DFT results

Q: What does HSE06 give for Pt on Zr's site in monoclinic ZrO2 [P21/c] (charge -1, spin 1/2, about C1 symmetry, nucleus: O with 3 Zr at 2.08 to 2.19 Å and 1 Pt at 2.29 Å, 2.29 Å from the atom with the most spin) (remark: this charge is never the stable one)?
A: The p-orbital spin population in the atom's PAW sphere is 0.081 electrons.

Task: estimate the HSE06 result for a defect pair of substitutional Si on the Hf site and an O vacancy in ordered Hf0.5Zr0.5O2 [#7] (polar orthorhombic phase, Hf and Zr in alternate (001) planes, charge -1, spin 1/2, on the O site with 2 Hf and 1 Zr at a mean 2.11 Å, about C1 symmetry, nucleus: O with 1 Hf at 2.02 Å and 2 Zr at 2.03 to 2.10 Å, 3.1 Å from the atom with the most spin).
Answer: p-orbital spin population in the atom's PAW sphere 0.005 electrons

Q: What does HSE06 give for substitutional Tc on the Si site in low quartz (SiO2) (charge +1, spin 1, about C2 symmetry, nucleus: O with 1 Si at 1.66 Å and 1 Tc at 1.80 Å, 1.8 Å from the atom with the most spin, mean of 2 alike)?
A: The p-orbital spin population in the atom's PAW sphere is 0.092 electrons.

Q: What does HSE06 give for N on O's site next to Sc on Hf's site in monoclinic HfO2 [P21/c] (charge +1, spin 1/2, on the O site with 3 Hf at a mean 2.08 Å, about C1 symmetry, nucleus: N with 1 O at 1.39 Å, 1 Sc at 2.13 Å and 1 Hf at 2.22 Å, part of the defect and with the most spin)?
A: The p-orbital spin population in the atom's PAW sphere is 0.527 electrons.

Q: What does HSE06 give for a defect pair of substitutional Ca on the Ga site and substitutional F on the N site in GaN (charge 0, spin 1/2, about C1 symmetry, nucleus: N with 4 Ga at 1.93 to 1.96 Å, 1.96 Å from the atom with the most spin, the lower in isotropic coupling's size of 2 such) (remark: this charge is never the stable one)?
A: The p-orbital spin population in the atom's PAW sphere is 0.050 electrons.

Task: estimate the HSE06 result for F on O's site next to N on O's site in cubic Y2O3 [Ia-3] (charge +1, spin 1/2, about C1 symmetry, nucleus: O with 4 Y at 2.26 to 2.35 Å, 3.02 Å from the atom with the most spin).
Answer: p-orbital spin population in the atom's PAW sphere 0.027 electrons

Q: What does HSE06 give for a defect pair of substitutional La on the Al site and substitutional Y on the Al site in α-Al2O3 (charge -1, spin 1/2, about C1 symmetry, nucleus: O with 3 Al at 1.78 to 1.97 Å and 1 La at 2.18 Å, 3.19 Å from the atom with the most spin)?
A: The p-orbital spin population in the atom's PAW sphere is 0.028 electrons.

Task: estimate the HSE06 result for Sb on N's site in wurtzite AlN [P63mc] (charge +1, spin 1/2, about C3v symmetry, nucleus: N with 4 Al at 1.87 to 1.90 Å, 3.07 Å from the atom with the most spin, mean of 3 alike).
Answer: p-orbital spin population in the atom's PAW sphere 0.051 electrons